At the r2SCAN+D4 level, SiSe2 (P21/c) shows a bulk modulus of 16 GPa. At the r2SCAN+rVV10 level, MgIn2Sb2Te (Cmc21) shows a bulk modulus of 42 GPa. At the r2SCAN level, Ca2La3N4 (C2/m) shows a bulk modulus of 82 GPa. At the r2SCAN level, Tl4Sn3O12 (P-1) shows a bulk modulus of 155 GPa. According to r2SCAN+D4, GaTeI (P3m1) has a bulk modulus of 20 GPa. At the r2SCAN level, Na2CaAl2SiO4(PO4)2 (Cc) shows a bulk modulus of 128 GPa. At the r2SCAN+D4 level, Hf8Te7 (I4mm) shows a bulk modulus of 41 GPa. At the r2SCAN level, Tc5CoGe2 (Amm2) shows a bulk modulus of 240 GPa.